Simulation summary

| formula | case | method | remark | base-10 logarithm of the unimolecular rate constant from the adsorbed state in s⁻¹ at 250 °C |
|---|---|---|---|---|
| amorphous HfO2 with 6.7 OH/nm² | reaction O-H* + Hf(NMe2)4 → O-Hf(NMe2)3* + HNMe2 (Hf(NMe2)4 = tetrakis(dimethylamido)hafnium) at a full inhibitor layer of isopropanol (bound by iPrOH + OH* → C3H7O* + H2O; 5.0 per nm²), surface cell area 1.19 nm², p = 10 Pa | transition-state theory on rev-vdW-DF2//r²SCAN+rVV10 | not checked against measurements; from a constrained structure, not a true saddle; one patch of a glass that a learned potential made; with estimated vibrations | -32.2 |